First-principles data

Calculations on O substituting for Si at the 30° Shockley partial in silicon (Fd-3m) (Burgers vector 1/6⟨112⟩, line along ⟨110⟩, glide plane (111), core structure: glide set, with its core atoms paired along the line, one defect per 15.4 Å of line) with HSE06 on r²SCAN geometries (remark: not checked against measurements) yield a most stable charge state at the dislocation core with the Fermi level at mid-gap of 0.00 e, a thermodynamically stable defect charge state in bulk, midgap Fermi level of 0.00 e and an ε(0/-1) − E_VBM in the bulk of 0.81 eV.
With DFT (r2SCAN), we obtain for an O atom (bonded to 3 Ga; 3.00 Å from the defect) at an O vacancy (charge +2; the missing O was bonded to 3 Ga; nearest metals Ga at 1.7 Å, Ga at 2.1 Å, Ga at 2.2 Å, Ga at 2.5 Å and Ga at 3.3 Å) in amorphous In-Ga-O with In:Ga = 1:5 (remark: such values missed their lab check; a learned potential made the glass) a C_Q(¹⁷O) of 5.90 MHz and an electric field gradient asymmetry parameter of 0.08.
With r²SCAN+rVV10, we obtain for a neutral As atom on N's site in clean InN(0001)-2×2 with In adatoms (1.30 nm² cell) (remark: this method missed its lab check; includes a rearrangement of the surface) a segregation energy from the sixth to the fourth atomic layer, negative if favourable of -0.26 eV.
Calculations on the gas-phase ion-pair formation e⁻ + Ni(allyl)(hfac) → Ni(allyl)⁺ + hfac⁻ + e⁻ (hfac: hexafluoroacetylacetonato) with ωB97M-V//ωB97X-D3(BJ) (remark: not checked against measurements) yield a 0 K thermochemical limit for the reaction of 7.56 eV.
Calculations on a C atom (in a molecule with no bond to the surface; bonded to H and 2 C; one of 4 alike) of intact adsorbed benzotriazole on amorphous SiO2 with 4.1 Si-CH3 per nm² (coverage 0.69 per nm²) with r²SCAN ΔSCF on r²SCAN+rVV10 geometries (remark: not checked against measurements; one small patch, and a learned potential made the glass) yield a core-level C 1s binding-energy shift (relative to C bonded to H and 2 C in gaseous benzotriazole, a mean over 4 such atoms) of -1.31 eV, an initial-state part of the C 1s shift (relative to C bonded to H and 2 C in gaseous benzotriazole, a mean over 4 such atoms) of -0.45 eV and a final-state (screening) part of the C 1s shift (relative to C bonded to H and 2 C in gaseous benzotriazole, a mean over 4 such atoms) of -0.86 eV.
With r²SCAN+rVV10, we obtain for the band of the N-H stretch of NH bonded to two Hf and Mo (one mode per cell) at the reacting site after the step N-H* + MoO2Cl2 → N-MoO2Cl* + HCl on monoclinic HfO2(001) after amination, bearing bridging NH2 at 3.8 nm⁻² and bridging OH at 3.8 nm⁻² (cell area 1.1 nm²) (remark: not checked against measurements; the product may have lower forms) an IIR per cell (E ⊥ surface) of 0.9 km/mol.
With PBEsol on HSE06 geometries, we obtain for a rhodium dopant on an aluminum site in α-alumina (R-3c) (charge -3, spin 1/2, about C1 symmetry, nucleus: Rh with 3 O at 2.05 to 2.12 Å and 1 Al at 2.29 Å, part of the defect and with the most spin) (remark: transition-metal guests' couplings missed their lab check; this charge is never the stable one; the orbital term is left out, and may be large) a ¹⁰³Rh isotropic hyperfine coupling constant A_iso of 39.8 MHz and an anisotropic ¹⁰³Rh hyperfine constant b (A∥ = a + 2b) of 23.7 MHz.
With DFT (r2SCAN), we obtain for the 11 O atoms (those within 4 Å of the defect) at an O vacancy holding one H (charge +1; as H on metal; the missing O was bonded to 1 Ga and 2 Zn; nearest metals Ga at 1.8 Å, Zn at 1.9 Å, Zn at 2.1 Å, Zn at 2.9 Å and Ga at 3.3 Å) in amorphous In-Ga-Zn oxide (In:Ga:Zn = 2:1:3) (remark: not checked against measurements; a learned potential made the glass; without the cell's charged background, about 0.2 eV higher per unit of positive charge) an average initial-state O 1s core-level binding energy shift relative to the same atoms in the defect-free structure of 0.12 eV.
Calculations on the reaction Cl(g) → Cl(surface) on initially clean Ru(10-10) after adsorption of 6.5 Cl atoms per nm² (0.92 nm² surface cell) with rev-vdW-DF2//r²SCAN+rVV10 (remark: r2SCAN+rVV10 missed its lab check; r2SCAN+rVV10's magnetism here may be an artefact) yield a mean ΔE_rxn from zero up to this coverage of -3.87 eV.
With hybrid DFT (HSE06), we obtain for a chromium dopant on an aluminum site in aluminum nitride (charge +2, spin 1/2, about Cs symmetry, nucleus: N with 1 Cr at 1.79 Å and 3 Al at 1.97 to 2.03 Å, 1.79 Å from the atom with the most spin) a local p-channel spin population (PAW-sphere projection) of -0.033 electrons.
Calculations on the encounter complex in the gas-phase protolytic reaction of Al(CH3O)F2 with CH3OH yielding Al(CH3O)2F and HF (total electron spin 0) with ωB97X-D3(BJ) yield a d(H–F) for the bond formed by the reaction of 3.30 Å and a MBO(H–F) for the bond formed during the reaction of 0.00.
With DFT-PBEsol, we obtain for titanium aluminide (P4/mmm) (L1₀, (001)[100] shear, other stresses relaxed) (remark: the same calculation in r2SCAN missed its lab check; in r2SCAN an instability sets in before the peak) an ideal shear strength (ISS) taken as the first peak in true stress of 16.4 GPa.
Calculations on Tc on Ti's site in tetragonal SrTiO3 (I4/mcm) (charge +2, spin 1/2, about C1 symmetry, nucleus: Sr with 12 O at 2.65 to 2.87 Å, 3.42 Å from the atom with the most spin) with hybrid DFT (HSE06) (remark: some of the distortion may be the host's own; the isotropic part lacks core polarization) yield a smallest-magnitude principal value of the ⁸⁷Sr hyperfine tensor of -0.49 MHz, a principal HFCC A(⁸⁷Sr), intermediate in magnitude of -0.54 MHz and a largest-magnitude principal value of the ⁸⁷Sr hyperfine tensor of -1.00 MHz.
With DFT (LDA), we obtain for a rutile-based superlattice of TiO2 and GeO2 layered parallel to the (101) plane (P21/c phase, 1/3 stacking of cation planes, no applied stress, in the undistorted rutile frame) (remark: not checked against measurements) a unit-cell edge length a of 4.413 Å, a b-axis length of 4.415 Å, a cell length c of 2.898 Å, a volume per formula unit of 28.23 Å³ and a maximum absolute deviation of the lattice angles α, β, γ from 90° of 0.2 °.
Calculations on the reaction H2O → OH* + H* (dissociative adsorption) on clean r-TiO2(110) (1.15 nm² surface cell) with transition-state theory on ωB97M-V//r²SCAN+rVV10 (remark: r2SCAN+rVV10 missed its lab check on barriers; sensitive to the slab's thickness) yield a log10(k/s⁻¹) from the adsorbed state at 100 °C of 10.0, a log10(k/s⁻¹) from the adsorbed state at 200 °C of 10.5, a log10(k/s⁻¹) from the adsorbed state at 300 °C of 10.9 and a log10(k/s⁻¹) from the adsorbed state at 400 °C of 11.1.
Calculations on atomic O on the Mo/Si-terminated tetragonal MoSi2(110) surface (least tightly bound of 3 adsorbed O per cell (5.6 per nm²), on its energetically most favorable site, with the others kept on the surface) with rev-vdW-DF2 yield a frozen-host frequency of the lowest-lying of the three vibrational modes of the oxygen atom of 401 cm^-1, an O local vibrational mode (LVM) frequency, middle of three, host frozen of 451 cm^-1 and an O local vibrational mode (LVM) frequency, highest of three, host frozen of 560 cm^-1.
Calculations on Al0.75Sc0.25N:Hf with compensating cation vacancies, layered hexagonal with the layers fixed flat, cation-site fractions 6.25% Hf and 2.08% vacant (in-plane cell vectors of the wurtzite phase's (0001) plane scaled by -3% biaxial strain, one special quasi-random Al32Sc12Hf3N48 cell) with DFT (r2SCAN) (remark: not checked against measurements) yield a unit-cell edge length a of 3.178 Å and a c-axis length of 4.740 Å.
Calculations on a single Tl impurity atom in fluorosilicate glass (FSG) (SiOF) with 7% F (charge state q = +1, arithmetic mean over cells) with PBEsol on r²SCAN geometries (remark: not checked against measurements; the glass is a bond-switching model) yield an activation barrier for moving 10 Å from the ground-state site of 0.99 eV.
Calculations on Y/V co-substituted Pca2₁ HfO2 (Y on 6.25% of cation sites, V on 6.25% of cation sites) (zero external stress, random alloy modelled by one Hf28Y2V2O64 SQS) with DFT (r2SCAN) yield a mean static k value at fixed strain of 28.8, a static relative permittivity εr along the long axis a at constant strain of 24.1, a b-axis static k value at fixed strain of 30.1 and a polar-axis (c) static dielectric constant, strain-clamped of 32.2.
Calculations on a substrate-free ZrO2 film 6 cation layers thick, cut parallel to the (-111) plane of the monoclinic P21/c crystal (2 substitutional Ga (Zr site, second cation layer) and 1 V_O per 44 Å² supercell, clean slab) with r²SCAN+rVV10 (remark: not checked against measurements) yield an average effective coordination number (ECN) of gallium atoms of 4.45, a mean gallium bond length ⟨d⟩ of 1.940 Å, a mean Bader charge qB of gallium of 1.96 e, a Ga–Ga nearest-neighbour separation of 3.31 Å, a shortest Ga–vacancy distance d(Ga–V_O) of 2.22 Å and an average change in bond vectors far from the dopants of 0.09 Å.
Calculations on K on Ti's site in rhombohedral BaTiO3 (R3m) with hybrid DFT (HSE06) (remark: this charge state isn't settled) yield a shortest K–O separation, defect charge +1 of 2.36 Å, an off-center displacement of K (charge state +1) of 0.52 Å, a shortest K–O separation, defect charge -1 of 2.36 Å, an off-center displacement of K (charge state -1) of 0.44 Å, a shortest K–O separation, defect charge -3 of 2.32 Å and an off-center displacement of K (charge state -3) of 0.12 Å.
With DFT (r2SCAN), we obtain for an O atom (bonded to 2 Ga and 1 Zn; 2.89 Å from the defect) at an O vacancy (charge 0; the missing O was bonded to 1 In and 2 Ga; nearest metals Ga at 1.5 Å, In at 1.9 Å, Ga at 2.2 Å, Ga at 3.4 Å and Ga at 3.5 Å) in amorphous In-Ga-Zn oxide (In:Ga:Zn = 3:2:1) (remark: not checked against measurements; a learned potential made the glass; with the core hole its sign may differ) an initial-state O 1s binding energy relative to the average for oxygen in the defect-free film of 0.00 eV and an O 1s binding energy shift without final-state effects, relative to the same atom in the absence of the defect of -0.06 eV.
With PBEsol on r²SCAN geometries, we obtain for Rh migration by the vacancy mechanism in VN (P-6m2) (on N's site, paired with a vacancy of N) (remark: not checked against measurements; an upper bound; activation energies built on it missed their lab check) a migration barrier within the (001) plane of 3.80 eV and an upper bound on the migration barrier for three-dimensional diffusion of 4.03 eV.
Calculations on O trapped at a vacancy of N in Ta4N5 (I4/m) (the lowest of the inequivalent N sites, O next to 5 Ta and 1 N, including the vacancy's formation, O taken from O2 gas, removed N referred to the pure element) with PBEsol on rescaled r²SCAN geometries (remark: not checked against measurements) yield an E_sol (no ZPE) of -1.18 eV and an impurity solution energy after r2SCAN zero-point correction of -1.16 eV.